Simulation summary

DFT (PBEsol) predicts that Rh substituting for Co in IrCoGa2 [P4/mmm] (1 in 8) has a ΔE$_{sub}$ of -0.65 eV.
DFT (PBEsol) predicts that rhombohedral Sc$_{8}$C$_{3}$Se$_{3}$O [R$\bar{3}$m] has a DOS near E$_{F}$ (about ±0.4 eV) of 0.408 states/eV per atom.
HSE03 gives a titanium substitutional on nickel (TiNi) (site 1 of 2) in T′-La438 (site fraction 1/6) a DOS near E$_{F}$ (about ±0.4 eV) of 0.026 states/eV per atom, an electron spin polarization in an energy window around E$_{F}$ of 53.83 %, a net spin magnetization integrated over the cell of 6 μB and a highest spin moment of any atom of 1.286 μB.
hybrid DFT (HSE06) predicts that Sc6WSi7 [C2] (middle pair) (remark: doubtful: it includes the strain energy of another functional's geometry) has an energy of the pair relative to the two isolated defects of 0.047 eV.